Simulation summary

According to DFT (PBEsol), CdMg3O4 [R-3m] has an enthalpy of formation of -2.35 eV per atom. At the BEEF-vdW level, Co4 Pd1 [I4/m, tetragonal] (remark: doubtful: it includes the strain energy of another functional's geometry) shows an enthalpy of formation of 0.10 eV per atom. At the WC level, NiAu8In5 [Amm2] (remark: doubtful: it includes the strain energy of another functional's geometry) shows an enthalpy of formation of -0.08 eV per atom. At the SevenNet-l3i5 (machine-learned potential) level, Ir3 Ni3 W2 [P-6m2, hexagonal] shows an enthalpy of formation of -0.22 eV per atom. At the hybrid DFT (HSE06) level, Bi2 Cu1 K4 Rb1 [R-3m, rhombohedral] shows an enthalpy of formation of -0.38 eV per atom. At the DFT (LDA) level, K1 O6 Zr3 [Cm, monoclinic] (remark: doubtful: it includes the strain energy of another functional's geometry) shows an enthalpy of formation of -3.37 eV per atom. According to SG4, Pb1 Te2 Zn1 [P4/mmm, tetragonal] has an enthalpy of formation of -0.13 eV per atom. At the mBEEF level, Ba1 Cu2 Pt3 [P6/mmm, hexagonal] (remark: doubtful: it includes the strain energy of another functional's geometry) shows an enthalpy of formation of -0.56 eV per atom. At the hybrid DFT (HSE06) level, Co2 Ge3 La2 Pb1 Si2 [Ima2, orthorhombic] (remark: doubtful: it includes the strain energy of another functional's geometry) shows an enthalpy of formation of -0.43 eV per atom. At the SevenNet-0 (machine-learned potential) level, La3 Pd4 Zn4 [Immm, orthorhombic] shows an enthalpy of formation of -0.71 eV per atom. At the DFT (PBEsol) level, Fe2 Mn3 Ni2 Pt1 [R3m, rhombohedral] (remark: doubtful) shows an enthalpy of formation of 0.06 eV per atom. According to PET-OMat-S (machine-learned potential), Cu2 Fe1 Ni9 [P4/mmm, tetragonal] has an enthalpy of formation of -0.01 eV per atom. According to DFT (r2SCAN), Pd7 Sn1 [Fm-3m, cubic] has an enthalpy of formation of -0.27 eV per atom. According to RPA@r2SCAN, 3R-YCuO2 (remark: doubtful: it includes the strain energy of another functional's geometry) has an enthalpy of formation of -2.65 eV per atom. At the DFT (LDA) level, UMn2Ge2 [I4/mmm] (remark: doubtful: it includes the strain energy of another functional's geometry) shows an enthalpy of formation of -0.06 eV per atom. According to rev-vdW-DF2, Se3 Si2 [P-31m, trigonal] has an enthalpy of formation of -0.23 eV per atom.